Calculated properties

With HSE06-D3(BJ)//r2SCAN+rVV10, we obtain for the reaction PhPO3H2 → C6H6O3P* + H* (by O-H scission, opening one of the surface's Si-O bonds; PhPO3H2 = phenylphosphonic acid) on amorphous SiO$_2$ surface bearing 4.1 OH groups per nm² (1.45 nm² cell) (remark: not checked against measurements; one patch of a glass that a learned potential made; the slab has a lower form) a reaction energy to the adsorbed products relative to the separated reactants (annealed surface) of -1.34 eV.

Calculations on the reaction O-H* + HfCp(NMe2)3 → O-Hf(NMe2)3* + CpH (HfCp(NMe2)3 = (cyclopentadienyl)tris(dimethylamido)hafnium) on amorphous Si$_2$N$_2$O surface terminated with 1.7 NH$_2$, 3.4 OH and 3.4 NH groups per nm² (1.18 nm² cell) with r2SCAN+rVV10 (remark: not checked against measurements; its edge-sharing tetrahedra may be unusually reactive; one patch of a glass that a learned potential made; the slab has a lower form) yield a reaction energy from the separated reactants to the separated products of -0.66 eV.

With RPBE//r2SCAN+rVV10, we obtain for the etch step *ReCl4 + *Cl → ReCl5(g) (the Re is an adatom, and takes Cl from the terrace) on Re(0001) + 5.7 Cl nm⁻² (terrace) (1.05 nm² cell) (remark: not checked against measurements; a structure isn't fully relaxed) a reaction energy with the products still adsorbed of 0.22 eV and an E(adsorbed product, lowest form found) − E(reactant state) of -0.09 eV.

Calculations on the reaction Ti(CH3CH(CH3)O)4* + H* → Ti(CH3CH(CH3)O)3* + CH3CH(CH3)OH* on Si-terminated C49-TiSi2(021) (axes a < c < b) with RPBE//rev-vdW-DF2 (remark: this method puts whole depositions too far uphill) yield a reaction energy for separately adsorbed reactants and products of 0.31 eV.

Calculations on the dissociation of adsorbed CH$_3$F into adsorbed CH$_3$ and F on Cu(111) with r2SCAN+rVV10//rev-vdW-DF2 (remark: not checked against measurements) yield a reaction energy for separately adsorbed reactants and products of -0.74 eV.

Calculations on the surface reaction N$_2$(ads) → 2 N(ads) on Si-terminated WSi$_2$(112) (tetragonal phase) with r2SCAN+rVV10//rev-vdW-DF2 (remark: not checked against measurements) yield a reaction energy for separately adsorbed reactants and products of -1.94 eV.

Calculations on the reaction CH3CH(CH2)NCHCHNCH(CH3)CH3* → CH3CH(CH3)NCHCHNC(CH2)CH3* + H* on Ni-terminated δ-Ni2Si(100) (axes b < a < c) with optB88-vdW//rev-vdW-DF2 (remark: not checked against measurements) yield a reaction energy for separately adsorbed reactants and products of -0.23 eV.

Calculations on the Rh(211) surface reaction step Al(CH$_3$)$_3$Cl(s) + Rh(PF$_3$)$_2$(s) → Rh(CH$_3$)(PF$_3$)$_2$(s) + Al(CH$_3$)$_2$Cl(s), with (s) denoting an adsorbed surface species with rev-vdW-DF2 (remark: this method puts whole depositions too far uphill; a pose with a barely broken bond is lower) yield a reaction energy for separately adsorbed reactants and products of -0.95 eV.